First-principles data

RPBE on rescaled rev-vdW-DF2 geometries run on one Hf-for-Si substitution 3.2 Å deep in Mo₃Si(110) with Si termination (remark: the same calculation in rev-vdW-DF2 missed its lab check on pure metals) finished: formation energy of substitutional Hf on the Si site (referenced to the elemental solids) = 1.85 eV
rev-vdW-DF2 run on OH-terminated α-Al₂O₃(0001) with 15.3 bridging OH nm⁻², band of the antisymmetric deformation of SiH3 bonded to O (2 modes per cell) at the reacting site after the step O-H* + SiH3(NSi2H6) → O-SiH3* + disilazane, 1.4 nm² cell (remark: such values missed their lab check in r2SCAN+rVV10; the product may have lower forms) finished: harmonic freq. (intensity-weighted avg.) = 922 cm-1
ωB97M-V/SMD//B3LYP-D4 run on aqueous cleavage of the Ge-Si bond of GeH-Si at a corner of a ten-atom cage cut from silicon and capped with H, as on a (111) face, with Si elsewhere (a cluster model of SiGe) by HF2⁻, 3 further explicit waters, etchant at 1 mol/L, direct path with no adduct (remark: this method missed its lab check; the change with temperature is unreliable; ωB97M-V's barriers for Ge and SiGe are far above those from measured etch rates) finished: maximum Gibbs energy rise from the reactants or any minimum to a later transition state at 80 °C = 177.7 kJ mol⁻¹, common logarithm of the transition-state theory (TST) rate per bond per second in 1 molar etchant at 80 °C = -13.4
r²SCAN+rVV10 run on OH-containing amorphous SiO₂ (OH/Si molar ratio 1/6, cell composition Si₃₆O₇₅H₆), one H2 molecule, at one cell's lowest site, centred 2.91 Å from the nearest atom of the undisturbed glass, closest contact H to H 2.71 Å, at rest (remark: the glass is a bond-switching model) finished: maximum guest harmonic frequency in the frozen-host approximation = 4350 cm-1, harmonic wavenumber ν̃ of the 2nd highest guest mode in a rigid glass matrix = 240 cm-1, ω_harm of the guest (3rd highest mode, fixed host) = 190 cm-1, harmonic vibrational frequency of the guest's 4th highest mode with the glass atoms frozen = 170 cm-1
r²SCAN with semicore states run on amorphous In-Ga-Zn-O (In:Ga:Zn = 2:1:2), O atom (bonded to 3 In and 1 Zn at 2.05 to 2.32 Å), defect-free, quenched sample 1 (remark: such values missed their lab check; a learned potential made the glass) finished: ¹⁷O C_Q = -2.91 MHz
HSE run on t-phase ZrO₂ (P42/nmc) doped with 3.12% Sc (cation-site basis) and 1.56% F (anion-site basis), stress-free, one quasi-random Zr31ScO63F cell (remark: not checked against measurements) finished: mean electronic dielectric constant = 4.69
rev-vdW-DF2 run on isolated In adatom on the bare AlN(101̄0) surface, unreacted with the surface (remark: the same calculation in r2SCAN+rVV10 missed its lab check) finished: single-atom adsorption strength relative to the gas-phase atom (higher = more strongly bound) = 1.99 eV
ωB97M(2)//PBE0-D3(BJ) run on gas-phase reaction Co(MeCp)(chd) + NH3 → Co(NH2)(chd) + MeCpH, chd: 1,3-cyclohexadiene (remark: not checked against measurements; the saddle lies below the separated products; far from the other functionals; the products need a change of spin; the barrier from the reactants' complex may be much higher) finished: ΔH^‡ at 298 K for one step, referenced to isolated reactants = 289.6 kJ mol⁻¹
HSE06 on r²SCAN geometries run on amorphous InGaZnO4 of low density (5.24 g/cm³), Zn atom (bonded to 4 O; 3.55 Å from the defect) at an O vacancy holding two H (charge 0; as two H on metals; the missing O was bonded to 2 Ga and 1 Zn; nearest metals Zn at 1.7 Å, Ga at 2.0 Å, Ga at 2.7 Å, Zn at 2.8 Å and Zn at 3.5 Å) (remark: such values missed their lab check; a learned potential made the glass; includes a lasting rearrangement of the glass) finished: ⁶⁷Zn NMR quadrupolar coupling parameter C_Q = -16.8 MHz
DFT-LDA run on ZrO₂ (polar orthorhombic Pca2₁) doped with Mg on 3.12% of the cation sublattice and charge-balanced by vacancies on 1.56% of O sites, (001) film at +1% biaxial strain, one quasi-random Zr31MgO63 cell, single domain, axis 1 the long one and 3 along the polarization as counted from fluorite (remark: not checked against measurements) finished: piezoelectric strain coefficient d33,f of a clamped thin film, normal to the film plane = -5.36 pm/V
PBEsol on rescaled r²SCAN geometries run on hexagonal tungsten carbide (WC) in P6̄m2, hexagonal, freestanding 1.06-nm-diameter nanowire oriented along the [0001] direction, 24 atoms per repeat, as W12C12, 300 K, current along the wire (remark: not checked against measurements; functionals differ widely on its moments) finished: ballistic Landauer conductance = 10.2 G₀, ballistic conductance per unit cross-sectional area = 0.906 ×10¹⁵ S/m², Sharvin conductance per unit area relative to the bulk value = 3.69, (σ/τ)/(σ/τ)_bulk at equal constant τ = 2.60
PBEsol on HSE06 geometries run on diamond cubic Si in Fd-3m, N on Si's site next to Sn on Si's site, charge 0, spin 1/2, about C3v symmetry, nucleus: Si with 3 Si at 2.33 to 2.34 Å and 1 Sn at 2.54 Å, 2.54 Å from the atom with the most spin, mean of 3 alike (remark: the isotropic part lacks core polarization) finished: ²⁹Si isotropic hf coupling (Axx + Ayy + Azz)/3 = -1.15 MHz, anisotropic ²⁹Si hyperfine constant b (A∥ = a + 2b) = -2.70 MHz
r²SCAN+rVV10 run on organosilicate glass (SiCOH) with one methyl group to three Si (modelled as Si30C10O55H30), one Xe atom, at one cell's bottleneck, centred 1.43 Å from the nearest atom of the undisturbed glass, closest contact Xe to H 2.93 Å, at the transition state (remark: the glass is a bond-switching model; the top is approximate, as no saddle converged) finished: maximum guest harmonic frequency in the frozen-host approximation = 80 cm-1, harmonic wavenumber ν̃ of the 2nd highest guest mode in a rigid glass matrix = 40 cm-1
rev-vdW-DF2 run on Al(CH₃CH(CH₂)CH₃)Cl on the Al/Rh-terminated RhAl(110) surface finished: smallest bond length between Al of the adsorbate and Rh of the surface = 2.54 Å, shortest Al-Al bond length at the adsorbate/surface interface = 2.83 Å, smallest bond length between Cl of the adsorbate and Al of the surface = 2.54 Å, d(Al–C) in the adsorbate = 1.98 Å, maximum C–C bond distance in the adsorbate = 1.54 Å, d(Al–Cl) in the adsorbate = 2.29 Å
rev-vdW-DF2 run on CH₂CCHC_ads on cobalt (0001) finished: Bader charge on the adsorbate (net) = -0.93 e, Δφ on adsorption at 0.85 nm² per adsorbate = -0.45 eV, maximum harmonic vibrational wavenumber of the adsorbate = 3010 cm-1
rev-vdW-DF2//r²SCAN+rVV10 run on OH-terminated wz-CoO(0001), 5.7 bridge-bonded OH per nm², a model for cobalt's native oxide, reaction Ru(EtCp)2 → C14H17Ru* + H* (by C-H scission, and then H2O leaves to the gas; Ru(EtCp)2 = bis(ethylcyclopentadienyl)ruthenium) at a full inhibitor layer of acetylacetone (enol) (bound by Hacac + OH* → C5H7O2* + H2O; 2.8 per nm²), 1.40 nm² cell (remark: not checked against measurements; other bonds change too; this method nearly closes the oxide's gap) finished: reaction energy with the products still adsorbed, referenced to the separated reactants = 1.39 eV, reaction energy from the separated reactants to the separated products = 2.16 eV
transition-state theory on r²SCAN+rVV10 run on hydroxylated hexagonal La₂O₃(0001) (10.0 OH nm⁻²), reaction O-HfCl3* + H2O → O-HfCl2(OH)* + HCl (co-reactant's ligand exchange; following O-H* + HfCl4 → O-HfCl3* + HCl; the grafted Hf is bonded to one O and two OH of the surface), 1.20 nm² cell (remark: this method missed its lab check on barriers; a higher saddle may lie on the way; a lower path may exist; the barrier may be largely the molecule's release from another site) finished: log10 of the rate coefficient in s⁻¹ for crossing the barrier out of the adsorbed state at 400 °C = 0.0
ωB97M-V//ωB97X-D3(BJ) run on the reactant complex of the gas-phase ligand exchange MoOF4 + AlH3 → MoH(O)F3 + AlH2F, singlet (remark: not checked against measurements) finished: 298 K enthalpy referenced to the isolated reactants = -51.3 kJ mol⁻¹
PBEsol (partly with r²SCAN force constants) + T-matrix and Boltzmann transport run on 4H-silicon carbide in P6₃mc, hexagonal, Mo_Si center, 4H polytype, quasi-cubic (k) Si site, charge +2, no free-carrier scattering, averaged over directions (remark: the same calculation in r2SCAN missed its lab check on dopants that give free carriers; the defect's scattering is probably a little low; from a small supercell, whose images affect the defect strongly) finished: lattice contribution to the thermal conductivity at 300 K with 1 × 10¹⁷ defects per cm³ = 422 W/mK, lattice thermal conductivity (LTC) with 1 × 10^18 defects/cm^3 at T = 300 K = 396 W/mK, lattice thermal conductivity κl (300 K, 1e19 defects/cm³) = 300 W/mK, lattice contribution to the thermal conductivity at 300 K with 1 × 10²⁰ defects per cm³ = 155 W/mK
r²SCAN run on Ni substituting for Cu at the (101)[010] symmetric tilt grain boundary in θ-CuAl₂, 1.08 solute atoms per nm² (remark: a lower structure of the clean boundary exists) finished: d_min(Ni-Al) = 2.34 Å, d_min(Ni-Cu) = 2.42 Å, normal expansion relative to the clean grain boundary = -0.02 Å
harmonic transition-state theory on optB88-vdW//rev-vdW-DF2 run on reaction Ru(CH2CHCH2)(cod)* → Ru(CH2CHCH2)* + cod* on Ru(0001), cod: 1,5-cyclooctadiene (remark: the same calculation in rev-vdW-DF2 missed its lab check on barriers; only an estimate, as no saddle converged) finished: log10 of the rate constant of the forward reaction in s⁻¹ at 200 °C = 0.4, log10 of the rate constant of the forward reaction in s⁻¹ at 300 °C = 3.1, log10 of the rate constant of the forward reaction in s⁻¹ at 400 °C = 4.9, log10 of the reverse rate constant in s⁻¹ at 300 °C, per site at unit coverages = 0.3
RPBE//rev-vdW-DF2 run on *AlH(CH₃)₂Cl + *NiCl → *Al(CH₃)₂Cl + *NiHCl on the mixed Al/Ni-terminated NiAl(110) surface (remark: this method puts whole depositions too far uphill) finished: surface reaction energy ΔE, each adsorbate in its own cell = -0.61 eV
ωB97M-V//ωB97X-D3(BJ) run on gaseous ZnCl, name: zinc monochloride finished: Zn 4s character of the orbital vacated on vertical ionization = 65 %, Cl 3p character of the orbital vacated on vertical ionization = 23 %, weight of the vertical-ionisation hole orbital outside the span of the occupied free-atom shells = 11 %, r_rms (ionized orbital, vertical ionization) = 1.8 Å
HSE run on Chevrel phase InMo6Se8 in R-3, r2SCAN structure finished: average Fermi velocity = 2.17 ×10⁵ m/s
ωB97M-V//ωB97X-D3(BJ) run on gaseous TaF2Cl3, name: trichlorodifluorotantalum finished: change in cation energy upon geometry optimization from the neutral structure = -1.74 eV, anion energy change on optimisation from the neutral molecule's geometry = -1.00 eV
ωB97M-V//ωB97X-D3(BJ) run on gaseous W(CO)(NO)⁺, cation of: carbonyl(nitrosyl)tungsten (remark: a ground state's spin is unsure; spin-contaminated) finished: multiplicity of the most stable spin state = 3
B3LYP-D4/C-PCM run on first transition state in the aqueous oxidation of the Si-H bond of Si(AsH2)(SiH3)(OH)-H (a cluster model of silicon with arsenic) by H2O2, 3 further explicit waters, etchant at 1 mol/L, multistep oxidation; at this point: Si-O forms and H transfer finished: Si–H distance to the leaving group = 1.488 Å, magnitude of the imaginary vibrational frequency = 364 cm-1, interatomic distance r(Si-O) for the developing bond = 1.988 Å, angle between the forming bond and the leaving-group bond = 85 °
harmonic transition-state theory on optB88-vdW//rev-vdW-DF2 run on surface decomposition of CH₃CH₂CH₃* to CH₃CHCH₃* + H* on the Si termination of TiSi₂(111) in the C54 phase (remark: the same calculation in rev-vdW-DF2 missed its lab check on barriers) finished: log10 of the rate constant of the forward reaction in s⁻¹ at 200 °C = -3.4, log10 of the rate constant of the forward reaction in s⁻¹ at 300 °C = -0.8, log10 of the rate constant of the forward reaction in s⁻¹ at 400 °C = 1.0, log10 of the reverse rate constant in s⁻¹ at 300 °C, per site at unit coverages = 1.6, log10 of the fraction of gas-phase collisions with the surface that lead to reaction at 300 °C = -12.8
GGA-PBEsol run on RuB2-type osmium diboride, r2SCAN structure, axes a < c < b finished: average Fermi velocity = 6.43 ×10⁵ m/s
HSE06 on r²SCAN+rVV10 geometries run on wurtzite-structure Al₀.₈₃Sc₀.₁₇N with 8.33% of its cation sites occupied by Ga, stress-free, one quasi-random Al36Sc8Ga4N48 cell (remark: this method missed its lab check) finished: calculated band gap (counting any defect levels) = 5.10 eV
r²SCAN+rVV10 run on thiophene adsorbed on bare Mo(110), coverage 0.89 per nm², intact (remark: this method missed its lab check; at best metastable, as a reacted form is lower in r2SCAN+rVV10) finished: binding energy to the surface (negative if bound) = -2.88 eV
rev-vdW-DF2//r²SCAN+rVV10 run on clean Si(001)-2×1, with one Ga atom just under the site, reaction AsH3(g) → AsH2* + H* (dissociative adsorption) at the two atoms of one dimer (bare Si and bare Si), 2.36 nm² cell (remark: r2SCAN+rVV10 missed its lab check on barriers) finished: ΔETS with reactants at infinite separation as reference = -0.26 eV, reverse activation barrier Ea(rev) = 1.94 eV